With DFT (r2SCAN), we obtain for an O atom (bonded to 3 In and 1 Ga; 3.18 Å from the defect) at an O vacancy holding one H (charge +1; as H on metal; the missing O was bonded to 3 In; nearest metals In at 2.1 Å, In at 2.2 Å, In at 2.9 Å, In at 3.7 Å and In at 3.7 Å) in non-crystalline In–Ga–Zn oxide with [In]:[Ga]:[Zn] = 4:1:1 (remark: such values missed their lab check; a learned potential made the glass) a quadrupole coupling C_Q of ¹⁷O of -3.09 MHz and a field-gradient asymmetry η of 0.77.

Calculations on the reaction H2* + F* → HF* + H* on Al/Rh-terminated RhAl(110) precovered with 9.9 F per nm² (1.01 nm² cell) with RPBE//rev-vdW-DF2 (remark: the layer has a lower arrangement that the search missed; the barrier may be too high, as the path starts above the reactants' lowest state; the surface itself rearranges; the search may have missed a lower arrangement of the layer; may include a further rebuilding of the surface; only an estimate, as no saddle converged; the clean surface's value is doubtful; it binds differently on the clean surface) yield an energy of the transition state less that on the clean surface, both relative to the gas of 0.49 eV.

Calculations on a Ga atom (bonded to 5 O; 3.21 Å from the defect) at an O vacancy holding one H (charge +1; as H on metal; the missing O was bonded to 1 In and 2 Ga; nearest metals Ga at 1.8 Å, In at 1.9 Å, Ga at 2.8 Å, Ga at 3.3 Å and Ga at 3.4 Å) in non-crystalline In–Ga–Zn oxide with [In]:[Ga]:[Zn] = 2:3:1 with HSE06 on r²SCAN geometries (remark: such values missed their lab check; a learned potential made the glass; the sign means little, as η is near 1) yield a quadrupole coupling C_Q of ⁷¹Ga of 9.1 MHz.

With TASK, we obtain for a •C≡Si3 center with O added close to the SiO2/4H-SiC{0001} interface (0.9 Å into the 4H-SiC from interface 2, the C face, (000-1), of 4H-SiC against SiO2) (remark: one site in one model; shallow levels aren't counted; a lower structure may be missing; the passivant also bonds to other atoms) a stable charge with the Fermi level at the VBM of 4H-SiC of 1 e and a stable charge with the Fermi level at the CBM of 4H-SiC of -1 e.

Calculations on an O atom (bonded to 2 Ga and 1 Zn; 3.16 Å from the defect) at an O vacancy with one H 3.7 Å away (charge -1; as H on metal; the missing O was bonded to 2 Ga and 1 Zn; the metals nearest to the vacant site are Zn at 1.4 Å, In at 1.9 Å, Zn at 2.3 Å, Ga at 3.0 Å and Zn at 3.3 Å) in amorphous In-Ga-Zn oxide (In:Ga:Zn = 1:1:2) with DFT (r2SCAN) (remark: such values missed their lab check; a learned potential made the glass; metals trap two of the electrons, and in HSE06 such forms are almost never as stable as charge +1) yield a quadrupole coupling C_Q of ¹⁷O of 5.33 MHz and a field-gradient asymmetry η of 0.43.

Calculations on the F-43m phase of ZnSe with Ga-for-Zn substitution at 6.25% of the Zn positions (doping level 1.4×10²¹ cm⁻³) (periodic array of neutral dopants, at the undoped r2SCAN lattice, no spin-orbit coupling) with TASK on r²SCAN geometries (remark: not checked against measurements; its carriers are neither clearly free nor bound) yield a calculated mean energy of the majority-spin Ga s level in the gap (above the valence band edge) of 2.44 eV, a calculated bottom of the majority-spin Ga s level in the gap (above the valence band edge) of 2.21 eV, a calculated top of the majority-spin Ga s level in the gap (above the valence band edge) of 2.50 eV, a filling of the majority-spin Ga s level in the gap of 100 % and a share on Ga of the majority-spin Ga s level in the gap of 37 %.

Calculations on Pt (301) [Fm-3m, cubic] (unreconstructed, vicinal to (100)) with r²SCAN+rVV10 on rescaled PBEsol geometries (remark: not checked against measurements) yield a surface energy of 2.46 J/m2. Measurements on Pt (Fm-3m) find a mean surface energy of 2.28 J/m² (solid at melting point).

Calculations on a manganese-on-aluminum substitution (Mn_Al) in OsAl [Pm-3m, cubic] (rich limits set by the pure elements or spontaneous vacancies, ignoring other compounds) with DFT (r2SCAN) (remark: not checked against measurements) yield a solution energy (Os-rich, Mn from bulk Mn) of -0.45 eV and a solution energy (Al-rich, Mn from bulk Mn) of 0.44 eV.

With hybrid DFT (HSE06), we obtain for the Ge_2O≡Ge• dangling bond with added OH, near the GeO2/Ge(001) interface (0.8 Å into the Ge from interface 1) (remark: one site in one model; the site was built around H, so may be tight; a lower structure may be missing; the passivant also bonds to other atoms; its depth differs with its charge; not checked against measurements) a binding energy (positive if bound) relative to a free OH radical (charge 0 before and after) of 3.70 eV, a binding energy (positive if bound) relative to a free OH radical (Fermi level at the VBM of Ge) of 3.70 eV, a binding energy (positive if bound) relative to a free OH radical (Fermi level at mid-gap of Ge) of 3.62 eV and a binding energy (positive if bound) relative to a free OH radical (Fermi level at the CBM of Ge) of 3.29 eV.

Calculations on gaseous VOBr3 (name: tribromooxovanadium) with binary-encounter-Bethe (BEB) theory on G0W0 levels//ωB97X-D3(BJ) (remark: not checked against measurements) yield a peak total electron-impact ionization cross section of 16.9 Å² and an electron energy at the peak of the ionization cross section of 68 eV.

Calculations on Mg on Ga's site next to interstitial H in zinc-blende GaAs [F-43m] (net spin 1 μB at charge -1 and 0 μB at charge -2, in a metastable form at charge -1) with HISS (remark: one charge is never the lowest (negative U); the pair isn't bound at some charges) yield a mass-weighted displacement ΔQ between the charge states (-1/-2) of 3.68 amu^½ Å and a largest displacement of an atom between the charge states (-1/-2) of 0.29 Å.

With ωB97M-V/C-PCM//B3LYP-D4, we obtain for the aqueous cleavage of the Ge-Ge bond of GeH(GeH3)2-GeH3 (a cluster model of germanium) by acid hydrolysis with H3O⁺ (3 further explicit waters, etchant at 1 mol/L, dissociative path) (remark: this method missed its lab check) a Gibbs energy of the reactant complex relative to the separated reactants (25 °C) of 56.2 kJ/mol, a Gibbs energy of the first transition state relative to the separated reactants (Ge-Ge breaks and H transfer, 25 °C) of 210.7 kJ/mol, a Gibbs energy of the intermediate relative to the separated reactants (with the bond broken and nothing in its place, 25 °C) of 183.0 kJ/mol and a Gibbs energy of the product complex relative to the separated reactants (25 °C) of 69.1 kJ/mol.

Calculations on a Hf atom (bonded to 4 Cl, and to O of the surface) of intact adsorbed HfCl4 on bare (111) slab of bixbyite-phase In2O3 (coverage 0.56 per nm²) with r²SCAN ΔSCF on r²SCAN+rVV10 geometries (remark: not checked against measurements; partly dissociated, with a bond stretched by over 18%; at best metastable, as a reacted form is lower; less sure for a transition metal in a compound) yield a core-level Hf 4f7/2 binding-energy shift (relative to Hf bonded to 4 Cl in gaseous HfCl4) of -2.27 eV, an initial-state part of the Hf 4f7/2 shift (relative to Hf bonded to 4 Cl in gaseous HfCl4) of -1.19 eV and a final-state (screening) part of the Hf 4f7/2 shift (relative to Hf bonded to 4 Cl in gaseous HfCl4) of -1.08 eV.

Calculations on interstitial Si inside the layer in free-standing monolayer WSi2N4 with rev-vdW-DF2 (remark: the same atoms are lower as another defect; such values missed their lab check) yield a transition level above valence band (+1/0) of 0.43 eV, a transition level below conduction band (+1/0) of 1.65 eV, a transition level relative to the vacuum level (+1/0) of -4.92 eV, a transition level above valence band (0/-1) of 1.91 eV, a transition level below conduction band (0/-1) of 0.17 eV and a transition level relative to the vacuum level (0/-1) of -3.44 eV.

With DFT (r2SCAN), we obtain for a carbon-on-oxygen substitution complexed with a tungsten-on-hafnium substitution (C_O–W_Hf) in monoclinic HfO2 [P2_1/c, monoclinic] (charge 0, on the O site with 3 Hf at 2.04 to 2.14 Å) a Bader charge of O (mean over 2 atoms 2.2 Å from the defect's centre) of -1.25 e, a Bader charge of O (one atom 2.3 Å from the defect's centre) of -1.31 e, a Bader charge of O (one atom 2.5 Å from the defect's centre) of -1.31 e, a Bader charge of O (one atom 2.7 Å from the defect's centre) of -1.32 e, a Bader charge of Hf (one atom 2.7 Å from the defect's centre) of 2.59 e and a Bader charge of Hf (one atom 3.0 Å from the defect's centre) of 2.56 e.

With DFT (r2SCAN), we obtain for W at the coincidence interface of Rh(111) with Ta-terminated WC-type TaN(0001) (one solute atom per 1.00 nm², matched at 16:13 surface cells, rotated by 13.9°, TaN strained by 1.5% and 1.5%) (remark: not checked against measurements; an idealized interface, with no sites tried inside the TaN; the host has moments that may be an artifact; the conductor would break within itself first) a free-surface segregation energy from a substitutional site in bulk Rh (negative if bound) (solute on the Rh fracture surface) of -0.31 eV.

With RPBE-D3//r²SCAN+rVV10, we obtain for O3 adsorbed at a fluorinated α-Al2O3(0001) surface carrying 5.1 singly coordinated and 5.1 bridging F atoms per nm² (coverage 0.73 per nm², intact) (remark: not checked against measurements) an adsorption energy (negative if bound) of -0.34 eV.

With RPBE//rev-vdW-DF2, we obtain for fluorine loss from adsorbed SiF2N(CH3)2 (SiF2N(CH3)2* → SiFN(CH3)2* + F*) on the Ni/Si-terminated NiSi(010) slab with bulk axes b < a < c an activation barrier from the adsorbed reactant of 0.55 eV.

Calculations on a vanadium-on-rhodium substitution in RhSi [Pnma, orthorhombic] (rich limits set by the pure elements or spontaneous vacancies, ignoring other compounds) with DFT (r2SCAN) (remark: not checked against measurements) yield a solution energy (Rh-rich, V from bulk V) of 1.35 eV and a solution energy (Si-rich, V from bulk V) of -0.34 eV.

With DFT (r2SCAN), we obtain for an O atom (bonded to 2 Ga and 1 Zn; 3.24 Å from the defect) at an O vacancy with two H 3.4 and 5.8 Å away (charge +2; as one H on metal and a hydroxyl; the missing O was bonded to 2 Ga and 1 Zn; the metals nearest to the vacant site are Ga at 1.7 Å, Ga at 2.0 Å, Zn at 2.2 Å, Ga at 3.3 Å and Zn at 3.4 Å) in amorphous Ga-Zn oxide (Ga:Zn = 2:1) (remark: such values missed their lab check; a learned potential made the glass; includes a lasting rearrangement of the glass) a quadrupole coupling C_Q of ¹⁷O of 5.87 MHz and a field-gradient asymmetry η of 0.59.

Calculations on the reaction Ti(CH3)2Cp2* + H* → Ti(CH3)2(Cp)* + CpH* on Si-terminated C49-TiSi2(021) (axes a < c < b) with optB88-vdW//rev-vdW-DF2 (remark: the same calculation in rev-vdW-DF2 missed its lab check; the saddle is only one stage's, and another may be higher; the barrier may be far too high, as the path may not begin at the reactant's lowest pose; DFT didn't follow the whole path) yield an activation barrier from the separately adsorbed reactants of 1.97 eV.

With r²SCAN+rVV10, we obtain for a lone Co adatom on an octahedrally coordinated (1T) ZrS2 monolayer a distance to the nearest S atom (at its lowest site) of 2.17 Å, a height above the clean surface's outermost atom (at its lowest site) of 0.40 Å, a Bader charge (at its lowest site) of 0.43 e and a magnitude of its Hirshfeld spin moment (at its lowest site) of 1.37 μB.

Calculations on an O atom (bonded to 3 In at 2.04 to 2.15 Å) in amorphous In-Zn oxide (In:Zn = 2:1) (defect-free, quenched sample 6) with r²SCAN with semicore states (remark: such values missed their lab check; a learned potential made the glass) yield a quadrupole coupling C_Q of ¹⁷O of 5.99 MHz.

Calculations on a vacancy of Ga next to interstitial H in zinc-blende GaP [F-43m] (charge 0, spin 1, about C3v symmetry, nucleus: Ga with 4 P at 2.36 to 2.38 Å, 2.36 Å from the atom with the most spin, mean of 6 alike) with DD-PBE0 on HSE06 geometries (remark: rough, as it's sensitive to the k-mesh; the isotropic part lacks core polarization) yield an isotropic ⁶⁹Ga hyperfine coupling a of -10.7 MHz and an axial ⁶⁹Ga hyperfine coupling b (A∥ = a + 2b) of 3.06 MHz.

Calculations on Cu migration by the vacancy mechanism in Al [Fm-3m] (on Al's site, paired with a vacancy of Al) with RPBE on r²SCAN geometries (remark: not checked against measurements) yield a migration barrier (in all three dimensions) of 0.51 eV, a top of the highest hop in which the guest moves (above the lowest guest-vacancy pair) of 0.51 eV and a solute-vacancy binding energy (positive if they attract) of -0.03 eV.

Calculations on intact adsorbed SiF3 on bare Cu(111) (coverage 1.14 per nm²) with r²SCAN on r²SCAN+rVV10 geometries yield a work function with the adsorbate of 5.57 eV.

With LAK on r²SCAN geometries, we obtain for a Zn atom (bonded to 4 O; 3.38 Å from the defect) (the lower in coupling of 2 such) at interstitial H (charge -1; as H on metal; nearest metals Zn at 1.7 Å, Zn at 1.8 Å, Zn at 2.4 Å, Zn at 3.0 Å and Zn at 3.3 Å) in amorphous In-Zn oxide (In:Zn = 1:3) (remark: such values missed their lab check; a learned potential made the glass; it may ionize in a larger cell; usually not the lowest form at this charge) a quadrupole coupling C_Q of ⁶⁷Zn of 28.8 MHz.

Calculations on CdTe (space group F-43m) doped with 4.5×10²⁰ cm⁻³ Al occupying 3.12% of the Cd sublattice (periodic array of neutral dopants, at the undoped r2SCAN+rVV10 lattice, site symmetry -43m) with DFT (r2SCAN) (remark: not checked against measurements) yield a mean nearest-neighbor distance of Al of 2.663 Å, a displacement of Al from the lattice site of 0.00 Å and a mean nearest-neighbor distance of the replaced atom in the undoped host of 2.822 Å.

With r²SCAN+rVV10 on rev-vdW-DF2 geometries, we obtain for an ordered monolayer of the thiol C12H26S (R-SH → RS* + ½ H2, R = dodecyl) on pristine Ta-terminated θ-TaN (0001) surface (3.84 molecules per nm², 2 per cell) (remark: not checked against measurements) a work function of the uncoated surface of 5.24 eV.

With DFT (r2SCAN), we obtain for a Zn atom (bonded to 4 O; 4.00 Å from the defect) at an O vacancy (charge 0; the missing O was bonded to 2 Ga and 1 Zn; nearest metals Ga at 1.5 Å, Ga at 1.6 Å, Zn at 2.3 Å, Zn at 3.3 Å and Ga at 3.6 Å) in amorphous Ga-Zn oxide (Ga:Zn = 1:1) (remark: not checked against measurements; a learned potential made the glass; with the core hole its sign may differ) an initial-state Zn 1s binding-energy shift (relative to its element's mean in the defect-free film) of 0.02 eV and an initial-state Zn 1s binding-energy shift (relative to the same atom without the defect) of -0.09 eV.

With DFT (LDA), we obtain for the α-PbO2 form of TiO2 co-doped on the Ti sublattice with 1 Ga and 1 V per 16 formula units (lowest arrangement found, stress-free) (remark: the same calculation in r2SCAN+rVV10 missed its lab check; these methods wrongly put other TiO2 phases below rutile; the α-PbO2-type cell's phonons weren't tested) an energy relative to the rutile phase of -30.9 meV per formula unit.

Calculations on a sulfur-on-carbon substitution complexed with an interstitial hydrogen atom (S_C–H_i) in 4H-SiC (in its lowest form at each charge) with DFT (r2SCAN) (remark: not checked against measurements) yield a lowest principal value of the elastic dipole (positive if it expands the crystal) (charge +1, Fermi level at the valence band top) of 15.7 eV, a middle principal value of the elastic dipole (positive if it expands the crystal) (charge +1, Fermi level at the valence band top) of 18.4 eV and a highest principal value of the elastic dipole (positive if it expands the crystal) (charge +1, Fermi level at the valence band top) of 19.0 eV.